Simulation summary

ScHf3Zn4 intermetallic (No. 47)
functional: r2SCAN
volume-specific absorption cross-section σ_abs/V of a small sphere in H₂O (400–700 nm): 14 μm²/μm³
volume-specific absorption cross-section σ_abs/V of a small sphere in H₂O (700–1350 nm): 3.9 μm²/μm³

Mg4Pt3 (R-3m)
functional: r2SCAN
volume-specific absorption cross-section σ_abs/V of a small sphere in H₂O (400–700 nm): 19 μm²/μm³
volume-specific absorption cross-section σ_abs/V of a small sphere in H₂O (700–1350 nm): 4.0 μm²/μm³

Y5BiSb4 (yttrium bismuth antimonide) (No. 71)
functional: r²SCAN+rVV10
volume-specific absorption cross-section σ_abs/V of a small sphere in H₂O (400–700 nm): 12 μm²/μm³
volume-specific absorption cross-section σ_abs/V of a small sphere in H₂O (700–1350 nm): 4.4 μm²/μm³

Ca2Rh4ZnSn3 intermetallic (No. 115)
functional: r2SCAN
volume-specific absorption cross-section σ_abs/V of a small sphere in H₂O (400–700 nm): 24 μm²/μm³
volume-specific absorption cross-section σ_abs/V of a small sphere in H₂O (700–1350 nm): 5.4 μm²/μm³

Mg5InSn3 intermetallic (No. 193)
functional: r2SCAN
volume-specific absorption cross-section σ_abs/V of a small sphere in H₂O (400–700 nm): 7.8 μm²/μm³
volume-specific absorption cross-section σ_abs/V of a small sphere in H₂O (700–1350 nm): 2.1 μm²/μm³

LaAg2Sn2 intermetallic (No. 11)
functional: r2SCAN
volume-specific absorption cross-section σ_abs/V of a small sphere in H₂O (400–700 nm): 16 μm²/μm³
volume-specific absorption cross-section σ_abs/V of a small sphere in H₂O (700–1350 nm): 5.8 μm²/μm³

Hf3NiRhAuAl3 (No. 174)
functional: r2SCAN
volume-specific absorption cross-section σ_abs/V of a small sphere in H₂O (400–700 nm): 13 μm²/μm³
volume-specific absorption cross-section σ_abs/V of a small sphere in H₂O (700–1350 nm): 3.8 μm²/μm³

Sr2Ag6InGa intermetallic (No. 12)
functional: r2SCAN
volume-specific absorption cross-section σ_abs/V of a small sphere in H₂O (400–700 nm): 30 μm²/μm³
volume-specific absorption cross-section σ_abs/V of a small sphere in H₂O (700–1350 nm): 4.4 μm²/μm³

Th2AsI2 (P-3m1)
functional: r²SCAN+rVV10
volume-specific absorption cross-section σ_abs/V of a small sphere in H₂O (400–700 nm): 18 μm²/μm³
volume-specific absorption cross-section σ_abs/V of a small sphere in H₂O (700–1350 nm): 16 μm²/μm³

ScPt2Si2 (P4/nmm)
functional: r2SCAN
volume-specific absorption cross-section σ_abs/V of a small sphere in H₂O (400–700 nm): 14 μm²/μm³
volume-specific absorption cross-section σ_abs/V of a small sphere in H₂O (700–1350 nm): 6.6 μm²/μm³

FeNi3 (Imm2)
functional: r2SCAN
volume-specific absorption cross-section σ_abs/V of a small sphere in H₂O (400–700 nm): 13 μm²/μm³
volume-specific absorption cross-section σ_abs/V of a small sphere in H₂O (700–1350 nm): 4.1 μm²/μm³

NiCu5Al2 (Pbam)
functional: r2SCAN
volume-specific absorption cross-section σ_abs/V of a small sphere in H₂O (400–700 nm): 23 μm²/μm³
volume-specific absorption cross-section σ_abs/V of a small sphere in H₂O (700–1350 nm): 3.6 μm²/μm³

CuPdOSe (No. 129)
functional: r2SCAN
volume-specific absorption cross-section σ_abs/V of a small sphere in H₂O (400–700 nm): 19 μm²/μm³
volume-specific absorption cross-section σ_abs/V of a small sphere in H₂O (700–1350 nm): 6.3 μm²/μm³

CaPtIn6 intermetallic (No. 123)
functional: r2SCAN
volume-specific absorption cross-section σ_abs/V of a small sphere in H₂O (400–700 nm): 11 μm²/μm³
volume-specific absorption cross-section σ_abs/V of a small sphere in H₂O (700–1350 nm): 5.1 μm²/μm³

Ni6GeAs (No. 123)
functional: r2SCAN
volume-specific absorption cross-section σ_abs/V of a small sphere in H₂O (400–700 nm): 17 μm²/μm³
volume-specific absorption cross-section σ_abs/V of a small sphere in H₂O (700–1350 nm): 2.1 μm²/μm³

Mg2TiPd3 intermetallic (No. 65)
functional: r2SCAN
volume-specific absorption cross-section σ_abs/V of a small sphere in H₂O (400–700 nm): 20 μm²/μm³
volume-specific absorption cross-section σ_abs/V of a small sphere in H₂O (700–1350 nm): 6.2 μm²/μm³